Simulation summary

Crystal & Symmetry & Theory & Elastic stiffness constant C13 [GPa] & Elastic stiffness constant C33 [GPa] & Elastic stiffness constant C44 [GPa] & Voigt-Reuss-Hill Poisson ratio ν_VRH & Polycrystalline longitudinal sound velocity [km s⁻¹] & Transverse elastic wave velocity in the polycrystal [km s⁻¹] \\
\hline
Ni2W & P6/mmm & AM05 & 137.5 & 575.7 & 71.41 & 0.323 & 5.569 & 2.848 \\